DFT results

## MoN [Pnma], P trapped at a vacancy of N, P next to 6 Mo and 6 N
r²SCAN+rVV10 on rescaled r²SCAN geometries results
remark: not checked against measurements; the small cell strains the interstitial, raising its energy
vacancy trapping energy of interstitial phosphorus neglecting zero-point energy (positive when trapping is favorable): 4.50 eV
zero-point-corrected vacancy binding energy E_bind of interstitial P (ZPE from r2SCAN, positive when binding is favorable): 4.50 eV